Formula  Space group  Case  Method  Remark  Result
single gas-phase pair of neutral Be and Sc atoms  -  head-on impact, CM-frame energies, lowest electronic state obtained  scalar-relativistic ωB97M-V  not checked against measurements  minimum internuclear distance at a collision energy of 1 eV 1.969 Å; minimum internuclear distance at a collision energy of 3 eV 1.648 Å; minimum internuclear distance at a collision energy of 10 eV 1.215 Å; minimum internuclear distance at a collision energy of 30 eV 0.948 Å; minimum internuclear distance at a collision energy of 100 eV 0.691 Å; minimum internuclear distance at a collision energy of 300 eV 0.4602 Å
Y-doped anatase TiO$_2$ with 1 Y on the Ti sublattice and 1 H at interstitial sites per 16 f.u.  -  most favorable arrangement found, cell and ions relaxed, space group Pm, axes referred to ideal anatase, a ≤ b  LDA  the same calculation in r2SCAN+rVV10 missed its lab check; the cell is polar, so this may be a frozen ferroelectric's response; its symmetry isn't settled  frequency of the soft mode polarized along a 16 1/cm; b-axis soft-mode frequency 252 1/cm; c-axis soft-mode frequency 286 1/cm; proportion of the ionic dielectric response along a arising from the soft phonon 0.42; relative contribution of the soft mode to the lattice dielectric constant along b 0.35; proportion of the ionic dielectric response along c arising from the soft phonon 0.11
single gas-phase pair of neutral Ti and Zr atoms  -  spin treatment: unrestricted, state: lowest found  scalar-relativistic CCSD(T)  less sure, as one determinant describes the pair poorly; unlike r2SCAN's  net number of unpaired electrons at 1.6 Å 2
pristine bixbyite In$_2$O$_3$(111) surface  -  reaction InCl3* + TMEDA(g) → InCl3(TMEDA)* (TMEDA = tetramethylethylenediamine) at a top In atom (originally bonded to 5 O), 1.78 nm² surface cell  HSE06-D3(BJ)//r2SCAN+rVV10  not checked against measurements; a state may be metastable; the last uptake includes an O atom's return to its site  energy of reaction for ligand uptake -1.80 eV
bare rutile TiO2(110)  -  etch step *OH + *OH → *O + H2O(g) (H2O forming from OH and a neighbouring OH; once the site has reacted with 2 HF), 1.15 nm² cell  ωB97M-V//r2SCAN+rVV10  not checked against measurements; other bonds change too; sensitive to the slab's thickness; the initial surface may have a lower form  ΔE of reaction to fully separated products, at the best site located 1.26 eV
reaction InCl(PH$_3$)(g) → In(PH$_3$)(g) + Cl(g)  -  -  CCSD(T)//ωB97X-D3(BJ)  not checked against measurements  BDE(0 K) 4.48 eV
bare W(110) surface  -  reaction Mo(NtBu)2(NMe2)2 → Mo(NtBu)2(NMe2)* + NMe2* (Mo(NtBu)2(NMe2)2 = bis(tert-butylimido)bis(dimethylamido)molybdenum) at a full inhibitor layer of trimethoxy(propyl)silane (bound by Si(nPr)(OMe)3 → SiC5H13O2* + CH2O* + ½ H2; 2.0 per nm²), 1.48 nm² supercell  r2SCAN+rVV10  not checked against measurements; the inhibitors move aside, over an unknown barrier  ΔE‡ relative to the separated reactants 2.59 eV; activation barrier from the adsorbed state 3.48 eV; ΔE$_{TS}$, inhibited minus uninhibited surface, each at its best site 8.03 eV
charge-compensated wurtzite GaN with 4.17% of the cation sites and 4.17% of the N sites vacant  -  relaxed lattice, Ga$_{46}$N$_{46}$ simulation cell  r2SCAN+rVV10  -  average QTAIM atomic charge of Ga 1.66 e; average QTAIM atomic charge of N -1.66 e
bare Cu(111) surface  -  (diisopropylamino)silane adsorbed on a full inhibitor layer of butanethiol (bound by BuSH → C4H9S* + ½ H2; 6.1 per nm²), less one molecule per cell,, 1.48 nm² supercell  transition-state theory on optB88-vdW//r2SCAN+rVV10  not checked against measurements; with estimated vibrations  log10 of the molecular desorption rate constant in s⁻¹ at 150 °C 10.1; log10 of the molecular desorption rate constant in s⁻¹ at 250 °C 11.6; log10 of the molecular desorption rate constant in s⁻¹ at 350 °C 12.5
the aqueous equilibrium [Ta(O2)(OH)3(H2O)2] ⇌ [Ta(O2)(OH)4(H2O)]⁻ + H⁺  -  ligand, in any protonation state: peroxide  LC-ωPBE-D3(BJ)/SMD//B3LYP-D4 with no outer waters and a literature proton hydration energy  the same calculation in ωB97M-V/SMD missed its lab check; the method's mean absolute error on like measurements is 4.1 log units  pK_a at 25 °C 7.6
the aqueous oxidation of the Si-Si bond of SiH(SiH3)(OH)-SiH3 (a cluster model of silicon) by H2O2  -  3 further explicit waters, etchant at 1 mol/L, one-step oxidation  LC-ωPBE-D3(BJ)/SMD//B3LYP-D4  this method missed its lab check; the change with temperature is unreliable; a lower path may exist  log₁₀(k$_{TST}$/s⁻¹) per bond (80 °C, [etchant] = 1 M) -7.5
interstitial C at the Σ75 (3 $\bar{4}$ 0)/(2 $\bar{1}$1 10) 52.2° asymmetric grain boundary in CsCl-type NiAl  -  site no. 14 of 108 in order of increasing energy from a machine-learning potential, 0.81 solutes per nm²  r²SCAN  may depend on the cell's size  shortest C–Al interatomic distance 1.98 Å; Voronoi cell volume of the C solute 9.0 Å³
reaction Al(CH3CH(CH2)CH3)3* → Al(CH3CH(CH2)CH3)2* + CH3CH(CH2)CH3* on Al-terminated γ-TiAl(110)  -  -  rev-vdW-DF2  this method puts whole depositions too far uphill  energy change of the surface reaction, each species adsorbed on its own -0.36 eV
bare Ru(0001)  -  dicarbonyl(cyclopentadienyl)(ethyl)ruthenium adsorbed on a full inhibitor layer of aniline (bound by aniline → C6H6N* + ½ H2; 1.9 per nm²), less one molecule per cell,, 1.57 nm² cell, gas at 10 Pa  transition-state theory on optB88-vdW//r2SCAN+rVV10  not checked against measurements; with estimated vibrations  log10 θ$_{mol}$,eq (fractional, non-reactive) at 250 °C 0.0
bare TiN(100)  -  surface Ti atom (bonded to 5 N, and to N of the adsorbate; 0.2 Å above the adsorbate-free surface's top heavy atom) beside intact adsorbed NO, coverage 0.86 per nm²  PBEsol ΔSCF on r2SCAN+rVV10 geometries  its lab check passed, but had no case like this  binding energy offset of the titanium 2p3/2 photoemission peak from the substrate's own peak -0.17 eV
bare α-Al2O3(0001)  -  ordered monolayer of the thiol C8H18S (R-SH → RS* + H*, R = octyl, H* on a surface anion), 5.11 molecules per nm², 1 per cell  optB88-vdW on rev-vdW-DF2 geometries  not checked against measurements  grafting energy per molecule from the vapour onto the ungrafted surface (favourable when negative) -2.36 eV
bare monoclinic HfO2(-111)  -  surface O atom (bonded to Hf, and to Hf of the adsorbate; 0.4 Å above the adsorbate-free surface's top heavy atom) beside the adsorbed product of the step HfCl3* → HfCl2* + Cl* (earlier: HfCl4 dissociates at its bond to Cl), coverage 0.76 per nm²  r2SCAN ΔSCF on r2SCAN+rVV10 geometries  its lab check passed, but had no case like this; the product may have lower forms  O 1s core ionization energy (relative to the vacuum level of the surface with no adsorbate, calibrated using one experimental peak) 534.96 eV; binding energy offset of the oxygen 1s photoemission peak from the substrate's own peak -0.52 eV; initial-state part of BE(O 1s) − BE(substrate O 1s) -0.61 eV; final-state (screening) contribution to the O 1s binding energy shift from the substrate line 0.09 eV
quartz (silicon dioxide)  P3$_2$21  H interstitial, q = -1  r²SCAN  such values missed their lab check; the frozen core may make Si's shifts 10 to 20% too large  Si 2p initial-state CLS (binding-energy scale, perfect-crystal reference) of one atom at a distance of 3.6 Å from the defect centre -1.23 eV; Si 2p initial-state CLS (binding-energy scale, perfect-crystal reference) of one atom at a distance of 4.6 Å from the defect centre -1.27 eV
gaseous GaI3  -  -  PBE0-D3(BJ)  -  μ 0.00 D; HOMO energy, E$_{HOMO}$ -7.79 eV; calculated ΔE$_{HOMO}$-LUMO 5.17 eV; ZPE 5.7 kJ/mol; standard-state entropy at 298 K 375 J/(mol K); ω of the strongest IR band (harmonic) 287 1/cm
Si(111):H with one H per top Si  -  etch step (*Si)SiH3 + H2O(g) → *SiH + SiH3(OH)(g) (H2O breaking the last Si-Si back bond), 1.15 nm² surface cell  ωB97M-V//r2SCAN+rVV10  not checked against measurements  adsorption energy of the unreacted molecule (negative = exothermic) -0.13 eV; ΔE$_{rxn}$ (separated reactants → separated products) -0.51 eV; energy of reaction from the isolated reactants to the adsorbed products, without desorption -0.74 eV; energy to desorb the gaseous product 0.23 eV
Si2ON2  Cmc21  B on N's site  HSE06  -  nearest-neighbour distance d$_{NN}$ of B (neighbour: Si), charge -1 1.84 Å; B dopant offset from the lattice site at q = -1 0.38 Å; nearest-neighbour distance d$_{NN}$ of B (neighbour: Si), charge -2 1.81 Å; B dopant offset from the lattice site at q = -2 0.57 Å
an adlayer of MoCp on Mo/N-terminated β-Mo2N(001)  -  1.62 nm² cell  RPBE//rev-vdW-DF2  not checked against measurements  average formation energy per adsorbate with respect to solid Mo, CH$_4$ gas and H$_2$ gas, 0.6 adsorbates/nm² 6.34 eV; average formation energy per adsorbate with respect to solid Mo, CH$_4$ gas and H$_2$ gas, 1.9 adsorbates/nm² 6.39 eV; average formation energy per adsorbate with respect to solid Mo, CH$_4$ gas and H$_2$ gas, 3.1 adsorbates/nm² 6.52 eV; average formation energy per adsorbate with respect to solid Mo, CH$_4$ gas and H$_2$ gas, 3.7 adsorbates/nm² 6.68 eV; average formation energy per adsorbate with respect to solid Mo, CH$_4$ gas and H$_2$ gas, 4.3 adsorbates/nm² 7.12 eV; average formation energy per adsorbate with respect to solid Mo, CH$_4$ gas and H$_2$ gas, 4.9 adsorbates/nm² 7.44 eV
gaseous NbOBr2  -  name: dibromooxoniobium  ωB97X-D3(BJ)  -  charge on the Nb atom from Hirshfeld population analysis (HPA) 0.73 e; charge on the O atom from Hirshfeld population analysis (HPA) -0.36 e; q$_{Hirshfeld}$ per Br atom -0.18 e; Hirshfeld spin population ρ$_{spin}$(Nb) 0.98; Hirshfeld spin population ρ$_{spin}$(O) -0.01; Hirshfeld spin population on each Br atom 0.02
a-InGaZnO$_4$ obtained at a quenching rate of 3 K ps⁻¹  -  O atom (bonded to 1 In, 1 Ga and 1 Zn; to 1 In, 1 Ga and 2 Zn without the defect; 2.85 Å from the defect) at an O vacancy holding one H (charge -1; as H on metal; the missing O was bonded to 1 In, 1 Ga and 2 Zn; nearest metals Ga at 1.2 Å, Ga at 1.7 Å, Ga at 2.8 Å, Zn at 3.0 Å and In at 3.3 Å)  HSE06 on r2SCAN geometries  such values missed their lab check; a learned potential made the glass; it may ionize in a larger cell; metals trap two of the electrons, and in HSE06 such forms are almost never as stable as charge +1  oxygen-17 quadrupolar coupling C_Q 4.03 MHz
amorphous indium gallium zinc oxide with an atomic ratio of In:Ga:Zn = 2:2:1  -  O atom (of a hydroxyl; neighbours Ga at 2.08 Å (which has 5 O), In at 2.23 Å (6 O), In at 2.33 Å (5 O); H at 0.973 Å; 0.97 Å from the defect) at interstitial H (charge +1; as a hydroxyl; nearest metals Ga at 2.5 Å, In at 2.7 Å, Ga at 2.8 Å, Zn at 2.8 Å and In at 2.9 Å)  r²SCAN  such values missed their lab check; a learned potential made the glass  oxygen-17 quadrupolar coupling C_Q -6.57 MHz; quadrupolar asymmetry parameter η$_Q$ 0.16
F_1 on Ag(111)  -  -  transition-state theory on r2SCAN+rVV10  this method missed its lab check on barriers  k$_{hop}$ per path along the easiest direction (T = 25 °C) 2.1e+10 s⁻¹; k$_{hop}$ per path along the easiest direction (T = 100 °C) 5.8e+10 s⁻¹
pseudomorphic Au on bare WC(0001), ending in W  -  3 monolayers  r2SCAN+rVV10  -  surface work function 5.13 eV; shortest bond from the contact layer to a substrate W atom 2.79 Å; Bader charge per atom in the first layer -0.33 e; magnitude of the Hirshfeld spin moment per top-layer atom 0.00 Bohr magnetons; d-band centre of the outermost atomic layer, referenced to the Fermi energy -3.66 eV
an isolated pair of neutral Tc and Os atoms  -  lowest electronic state found, spin-unrestricted  scalar-relativistic ωB97M-V  unlike r2SCAN's  net number of unpaired electrons at 0.35 Å 3; net number of unpaired electrons at 0.4 Å 1; net number of unpaired electrons at 1.8 Å 1; net number of unpaired electrons at 2 Å 1
the reaction SiH2N(C(CH3)(NCH(CH3)2))(CH(CH3)2)* → iPr-amd* + SiH2* on Co/Si-terminated CoSi2(110)  -  iPr-amd: N,N'-diisopropylacetamidinate  harmonic transition-state theory on RPBE//rev-vdW-DF2  the barrier may be too low, as DFT didn't follow the whole path  lg(k$_{fwd}$/s⁻¹) at 200 °C 7.9; lg(k$_{fwd}$/s⁻¹) at 300 °C 8.8; lg(k$_{fwd}$/s⁻¹) at 400 °C 9.5; log10(k$_{rev}$/s⁻¹) at 300 °C, per site at unit coverages 3.8
reaction Ir(C2H4)2(Cp)* → Ir(cyclo[CCHCHCHCH])(C2H4)2* + H* on Ir(211)  -  -  r2SCAN+rVV10//rev-vdW-DF2  this method puts whole depositions too far uphill  energy change of the surface reaction, each species adsorbed on its own -2.19 eV
Al(CH3CH(CH2)CH3)(EtCp) adsorbed on Al/Ir-terminated IrAl(110)  -  -  optB88-vdW//rev-vdW-DF2  the same calculation in rev-vdW-DF2 missed its lab check  formation energy relative to Al(s), CH$_4$(g) and H$_2$(g) 6.21 eV
gas-phase dissociative ionization e⁻ + TiCl3(OSiMe3) → TiCl3⁺ + OSiMe3 + 2 e⁻  -  -  ωB97M-V//ωB97X-D3(BJ)  not checked against measurements  E$_{th}$ (thermochemical, 0 K) 13.79 eV